[rVV10] ZrSnS4 in P1, Bi substituting for Sn (site 1 of 2), 1 of 4 replaced: DOS within ~0.4 eV of EF = 0.280 states/eV per atom
[rev-vdW-DF2] Sr3ZnN in Pm-3m, neutral N vacancy, simulation box of 35 atoms: DOS within ~0.4 eV of EF = 0.791 states/eV per atom
[PBEsol] Ti6Pt7Al16 in Fm-3m, Hf substituting for Ti, 1 of 6 replaced: DOS within ~0.4 eV of EF = 0.323 states/eV per atom
[PBEsol] Ba5Al5P in P-6m2: DOS within ~0.4 eV of EF = 0.431 states/eV per atom
[r²SCAN+rVV10] W3ReS7Se in P3m1, Te substituting for S (site 7 of 7), 1 of 21 replaced: DOS within ~0.4 eV of EF = 0.213 states/eV per atom
[N12-SX] Ta6PtSn in Pm-3: DOS within ~0.4 eV of EF = 0.847 states/eV per atom
[rev-vdW-DF2] CoPtSe4, neutral antisite Se on the Co sublattice in a sheet, simulation box of 36 atoms: DOS within ~0.4 eV of EF = 0.673 states/eV per atom
[PBEsol] In7As2Sb5 in C2/m, Ge substituting for As, 1 of 6 replaced (remark: doubtful: it relaxed to a cell whose proportions differ from the given one's by over 8%): DOS within ~0.4 eV of EF = 0.532 states/eV per atom
[r²SCAN] Mg6CrNiO8 in P4/mmm, neutral Mg vacancy (site 1 of 3), simulation box of 32 atoms: DOS within ~0.4 eV of EF = 0.034 states/eV per atom, spin polarisation near the Fermi level = 99.55 %, total magnetization of the cell = 10 μ_B, maximum local spin moment = 2.646 μ_B
[HSE12s] PdNi3GeSi3 in R3, neutral Pd-on-Ni antisite, 32-atom cell (remark: doubtful: the average over energy may be far from the value at the Fermi level itself, and can even change the other way): DOS within ~0.4 eV of EF = 0.270 states/eV per atom
[HSE06] cubic quadruple perovskite CaMn7O12, neutral Mn vacancy (6-fold site), simulation box of 40 atoms (remark: not the ground state): DOS within ~0.4 eV of EF = 0.086 states/eV per atom, spin polarisation near the Fermi level = 100 %, total magnetization of the cell = 47 μ_B, maximum local spin moment = 3.505 μ_B
[LDA] Sr2Ir4SnSb3 in C222, Cd substituting for Sb (5-fold site), 1 of 9 replaced: DOS within ~0.4 eV of EF = 0.548 states/eV per atom
[r²SCAN+SOC] Sc5Ti3N8 in R-3m: DOS within ~0.4 eV of EF = 0.263 states/eV per atom
[LDA] HfSnS2Te2 in Imma, Bi substituting for Te, 1 of 8 replaced: DOS within ~0.4 eV of EF = 0.240 states/eV per atom
[HSE06] Ag2CuAl9 in P-3, neutral antisite Cu on the Ag sublattice, simulation box of 36 atoms: DOS within ~0.4 eV of EF = 0.303 states/eV per atom
[r²SCAN] HfNbO4 in P-421m (remark: doubtful: a missing or small moment may come from starting with too little spin, or none): DOS within ~0.4 eV of EF = 0.569 states/eV per atom